First-principles data

ZrMgGe2O7 in C2, neutral oxygen self-interstitial, pure-element reservoirs, 33-atom supercell by DFT (LDA) (remark: doubtful: it includes the strain energy of another functional's geometry) => defect formation energy 2.06 eV